Computed values

amorphous indium gallium zinc oxide with an atomic ratio of In:Ga:Zn = 1:3:2, Ga atom (bonded to 5 O; 2.65 Å from the defect) at interstitial H (charge -1; as a hydroxyl; nearest metals Zn at 2.2 Å, Ga at 2.5 Å, Ga at 2.7 Å, In at 2.8 Å and Ga at 3.0 Å)
functional: r²SCAN
remark: such values missed their lab check; a learned potential made the glass; it may ionize in a larger cell; metals trap two of the electrons, and in HSE06 such forms are almost never as stable as charge +1; includes a lasting rearrangement of the glass
⁷¹Ga QCC (C_Q): 22.7 MHz
EFG tensor asymmetry: 0.62

alpha-Ga2O3 in R-3c, P on Ga's site, charge +2, no free-carrier scattering, averaged over directions
functional: HSE06 (partly with r2SCAN force constants) + T-matrix and Boltzmann transport
remark: the same calculation in r2SCAN missed its lab check on dopants that give free carriers; the defect's scattering is probably a little low
lattice thermal conductivity at 300 K for a defect concentration of 1 × 10¹⁷ cm⁻³: 14.7 W m⁻¹ K⁻¹
phonon heat conductivity for 1 × 10¹⁸ defects per cubic centimetre at 300 K: 14.7 W m⁻¹ K⁻¹
κph (T = 300 K, n_def = 1 × 10¹⁹ cm⁻³): 14.5 W m⁻¹ K⁻¹
κ_latt(300 K) at a defect concentration of 1×10²⁰ cm⁻³: 13.4 W m⁻¹ K⁻¹
lattice thermal conductivity κL (300 K, 1e21 defects/cm³): 9.25 W m⁻¹ K⁻¹

Ta(HN(CH3)2)(N(CH3)2)4(NH2) adsorbed on N-terminated ε-TaN(10-11)
functional: rev-vdW-DF2
d(N_ads–Ta_surf), shortest: 2.18 Å
longest Ta-N bond length in the adsorbate: 2.42 Å
longest C-N bond length in the adsorbate: 1.48 Å

N_O defect in melt-quenched amorphous InGaZnO4 (quench rate: 3 K/ps), averaged across sites
functional: r²SCAN
remark: a learned potential made the glass; not checked against measurements, and a related check on crystals missed
ε(−/+) − Ev: 0.72 eV

reactant complex of the gas-phase protolysis Al(N(CH3)2)3 + CH3OH → Al(N(CH3)2)2(CH3O) + HN(CH3)2, S = 0
functional: ωB97X-D3(BJ)
aluminum–nitrogen distance for the bond that the reaction cleaves: 1.81 Å
MBO of the Al–N bond that breaks in the reaction: 1.05
hydrogen–oxygen distance for the bond that the reaction cleaves: 0.97 Å
MBO of the H–O bond that breaks in the reaction: 0.92
r_Al–O (bond formed during the reaction): 2.01 Å
Mayer bond order of the Al–O bond formed in the reaction: 0.48

interstitial C at the coincidence interface of Si-terminated CoSi2(111) with Ru(0001), one solute atom per 0.86 nm², matched at 7:13 surface cells, rotated by 5.2°, Ru strained by 2% and 2%
functional: GGA-PBEsol
remark: the same calculation in r2SCAN missed its lab check; an idealized interface, with no sites tried inside the Ru; the conductor would break within itself first
Rice-Wang embrittlement energy per solute atom, signed negative for embrittlers and positive for cohesion enhancers, solute ending up on the CoSi2 fracture surface: 1.48 eV

PPt5Sn in No. 123, crystal structure from r2SCAN
functional: PBEsol + Boltzmann transport with a constant mean free path
remark: the same calculation in r2SCAN missed its lab check; the lattice has imaginary phonons at 295 K in one or more functionals
apparent carrier density 1/(e·abs(⟨RH⟩)) at 295 K: 2.33 ×10²² cm⁻³
μH(295 K) per nm of mean free path: 1.53 cm² V⁻¹ s⁻¹

clean Cu(111) surface, reaction SiH3(NiPr2) → C6H16NSi* + H* (by C-H scission; SiH3(NiPr2) = (diisopropylamino)silane) at a full inhibitor layer of aniline (bound by aniline → C6H6N* + ½ H2; 5.4 per nm²), less one molecule per cell,, 1.48 nm² supercell, gas pressure 10 Pa
functional: transition-state theory on rev-vdW-DF2//r2SCAN+rVV10
remark: not checked against measurements; with estimated vibrations
log10(k/s⁻¹) from the adsorbed state at 250 °C: -13.6